crystal & functional & result \\
\hline
Pm-3n Cr$_3$Si(100) on top of I4/mmm Ba$_2$ZrS$_4$(001) & r2SCAN+rVV10 & shortest distance across 2.32 Å; interface dipole 1.61 eV \\
Fm-3m Ir(100) on top of P-4m2 InGaP$_2$(112) [zincblende (110)] & r2SCAN+rVV10 & shortest distance across 2.27 Å; interface dipole 1.44 eV \\
P2$_1$/m MoTe$_2$(001) on top of C2/m As$_2$Te$_3$(001) & r2SCAN+rVV10 & shortest distance across 3.35 Å; interface dipole 0.07 eV \\
P-3m1 ZrTe2(0001) on Fm-3m Li2S(111) & r2SCAN+rVV10 & shortest distance across 3.41 Å; interface dipole 0.48 eV \\
C2/m TaSb$_2$(10-1) on top of C2/m ZnV$_2$O$_6$(10-1) & r2SCAN+rVV10 & shortest distance across 2.79 Å; interface dipole -1.03 eV \\
I4/mmm In(001) on top of Pnma YCuS$_2$(100) & r2SCAN+rVV10 & shortest distance across 2.71 Å; interface dipole -0.24 eV \\
Pnnm PtGe$_2$(010) on top of Fdd2 Ba$_3$P$_4$(010) & r2SCAN+rVV10 & shortest distance across 2.32 Å; interface dipole 1.92 eV \\
Cmcm VB(111) on top of Pmc2$_1$ AlInN$_2$(110) [wurtzite (10-10)] & r2SCAN+rVV10 & shortest distance across 1.59 Å; interface dipole 1.05 eV \\
R-3m PtCoO$_2$(01-12) on top of F-43m SiC(110) & r2SCAN+rVV10 & shortest distance across 1.72 Å; interface dipole -0.06 eV \\
R-3m SrZrN2(10-14) on P3121 GeO2(10-11) & r2SCAN+rVV10 & shortest distance across 1.80 Å \\
P6/mmm LaGa$_2$(10-12) on top of I-42d AgAlSe$_2$(101) & r2SCAN+rVV10 & shortest distance across 2.48 Å; interface dipole -1.68 eV \\
Pm-3m Sc$_3$InN(110) on top of Immm Rb$_2$PtS$_2$(011) & r2SCAN+rVV10 & shortest distance across 2.48 Å; interface dipole 1.30 eV \\